compound  system  theory  remark  result
silicon vacancy near the interface of SiO₂ with the two polar faces of 4H-SiC in model 4  SiO₂ on carbon-face (000-1) 4H-SiC, site in the SiC 1.3 Å away from interface 2, with 4 nearest-neighbour C  r2SCAN  one site in one model; the defect moves or rebonds away from this site; includes a wider rearrangement of the stack; not converged with the cell's size; the same calculation in HSE06 missed its lab check  transition level above valence band of 4H-SiC (+2/+1) 0.82 eV; transition level above valence band of 4H-SiC (+1/-1) 2.08 eV
C on Si's site near the interface of Al2O3 on 4H-SiC(0001)  3.4 Å into the 4H-SiC from interface 1, the Si face, (0001), of 4H-SiC against Al2O3, at a site bonded to 4 C  TASK  one site in one model; a metastable level in HSE06; the same calculation in HSE06 missed its lab check  transition level above valence band of 4H-SiC (-1/-2) 2.85 eV